Calculated properties

Within DFT-LDA, trigonal Sn$_8$Ge$_4$Pb$_3$Si [P3m1] (remark: doubtful: it includes the strain energy of another functional's geometry) is found to have a Sn$_2$GeSi–Sn$_2$GePb mixing energy (P3m1 endmembers as reference) of -4.216 meV/atom.
trigonal Sn$_8$Ge$_4$PbSi$_3$ [P3m1] was studied in DFT-LDA (remark: doubtful: it includes the strain energy of another functional's geometry), where its Sn$_2$GeSi–Sn$_2$GePb mixing energy (P3m1 endmembers as reference) equals -3.551 meV/atom.